r²SCAN run on HfTiMnFe (space group P4mm) finished: CIELAB lightness = 73, redness (a*) = 1, yellowness (b*) = -1, colour coordinate C* (CIELAB) = 2
r2SCAN shifted to the HSE06 gap run on Sm3TbO6 (space group R-3) (remark: 4f levels left out) finished: direct absorption onset at α = 1 μm⁻¹ = 5.52 eV, theoretical absorption onset relative to the band gap = 0.09 eV, direct absorption onset at α = 10 μm⁻¹ = 6.42 eV, α_direct at λ = 589 nm = 0.00 per μm, photovoltaic efficiency limit of a 0.5 μm film from direct optical transitions = 0.0 %
r²SCAN run on orthorhombic LaY2Ge4 (space group Immm, orthorhombic) finished: shear modulus = 35.1 GPa, Young's modulus of elasticity = 91.2 GPa, Poisson ratio = 0.30, density = 6.22 g/cm3, K = 75.6 GPa, A_U = 4.5
r2SCAN+rVV10 run on Na2Cu(CO3)2·3H2O (space group P21/c) finished: Cu atomic magnetic moment μ(Cu) = 0.67 μ_B
r2SCAN+rVV10 shifted to the HSE06 gap run on monoclinic ZrH2Cl6 (space group C2/c, monoclinic) finished: refractive index n at 37° from [100] (λ = 589 nm) = 1.80, refractive index n along [010] at λ = 589 nm = 1.82, RI at 589 nm (29° from the c axis) = 1.87
r²SCAN run on tetragonal Ca2MgCu4Ge3 (space group P-4m2, tetragonal) finished: average Bader volume per Ca atom = 13.8 Å^3, average Bader volume per Mg atom = 6.7 Å^3, average Bader volume per Cu atom = 18.4 Å^3, average Bader volume per Ge atom = 22.9 Å^3
r²SCAN run on monoclinic Ti5Ta2Mo5 (space group C2/m, monoclinic) finished: EFG V_zz (Ta) = 6.04 ×10²¹ V/m², tantalum electric field gradient (EFG) asymmetry parameter = 0.28, magnitude of C_Q(Ta) = 463 MHz, position of the highest-frequency peak in the tantalum NQR spectrum = 98.5 MHz
r2SCAN+U run on monoclinic RbCuAl(PO4)2 (space group P2_1/c, monoclinic) finished: largest spin magnetic moment in an atom-centered sphere = 0.74 μ_B, energy of the lowest competing magnetic order relative to the lowest altermagnetic order = -1.3 meV per magnetic atom